Calculated properties

- low-cristobalite SiO2(101) carrying 4.9 surface-bound Cl per nm², HfCl4 adsorbed, 1.63 nm² cell, gas at 10 Pa: transition-state theory on ωB97M-V//r²SCAN+rVV10 (remark: not checked against measurements) log10(θ) at adsorption-desorption equilibrium for the intact molecule, 250 °C, reactions ignored -9.2
- amorphous HfO2 surface bearing 6.7 OH groups per nm², H2 adsorbed on a full inhibitor layer of ethanol (bound by EtOH + OH* → C2H5O* + H2O; 5.9 per nm²), 1.19 nm² cell, gas at 10 Pa: transition-state theory on rev-vdW-DF2//r²SCAN+rVV10 (remark: r2SCAN+rVV10 missed its lab check on layers' densities and losses; one patch of a glass that a learned potential made; the reference surface relaxed to a lower form) log10(θ) at adsorption-desorption equilibrium for the intact molecule, 250 °C, reactions ignored -8.9
- non-crystalline Si3N4 with 4.3 surface NH2 and 4.3 surface NH per square nanometer, bis(tert-butylimido)bis(dimethylamido)molybdenum adsorbed on a full inhibitor layer of acetic acid (bound by AcOH + NH2* → C2H3O2* + NH3; 4.3 per nm²), 1.16 nm² cell, gas at 10 Pa: transition-state theory on r²SCAN+rVV10 (remark: not checked against measurements; crowded by its periodic images; one patch of a glass that a learned potential made; the slab has a lower form; with estimated vibrations) log10(θ) at adsorption-desorption equilibrium for the intact molecule, 250 °C, reactions ignored -7.6
- clean (110) facet of W, tricarbonyl(trimethylenemethane)ruthenium adsorbed on a full inhibitor layer of ethanol (bound by EtOH → C2H5O* + ½ H2; 6.7 per nm²), 1.48 nm² cell, gas at 10 Pa: transition-state theory on rev-vdW-DF2//r²SCAN+rVV10 (remark: not checked against measurements; with estimated vibrations) log10(θ) at adsorption-desorption equilibrium for the intact molecule, 250 °C, reactions ignored -11.2
- clean (0001) facet of Ru, isopropoxodimethylaluminium adsorbed on a full inhibitor layer of acetylacetone (enol) (bound by Hacac → C5H7O2* + ½ H2; 2.5 per nm²), 1.57 nm² cell, gas at 10 Pa: transition-state theory on rev-vdW-DF2//r²SCAN+rVV10 (remark: not checked against measurements; with estimated vibrations) log10(θ) at adsorption-desorption equilibrium for the intact molecule, 250 °C, reactions ignored -3.2
- clean (111) facet of Cu, hexamethyldisilazane adsorbed, 0.88 nm² cell, gas at 10 Pa: transition-state theory on optB88-vdW//r²SCAN+rVV10 (remark: not checked against measurements; crowded by its periodic images) log10(θ) at adsorption-desorption equilibrium for the intact molecule, 250 °C, reactions ignored -4.2
- amorphous Al2O3 surface bearing 7.2 OH groups per nm², tricarbonyl(trimethylenemethane)ruthenium adsorbed on a full inhibitor layer of ethanol (bound by EtOH + OH* → C2H5O* + H2O; 5.4 per nm²), 1.11 nm² cell, gas at 10 Pa: transition-state theory on rev-vdW-DF2//r²SCAN+rVV10 (remark: not checked against measurements; one patch of a glass that a learned potential made; the slab has a lower form; with estimated vibrations) log10(θ) at adsorption-desorption equilibrium for the intact molecule, 250 °C, reactions ignored -9.9
- clean (110) facet of Mo, MoO2Cl2 adsorbed on a full inhibitor layer of butylamine (bound by BuNH2 → C4H10N* + ½ H2; 5.9 per nm²), 1.54 nm² cell, gas at 10 Pa: transition-state theory on rev-vdW-DF2//r²SCAN+rVV10 (remark: not checked against measurements; it binds more strongly between the inhibitors; the adsorbed precursor is ionized, so this holds only at about one per cell; with estimated vibrations) log10(θ) at adsorption-desorption equilibrium for the intact molecule, 400 °C, reactions ignored -8.7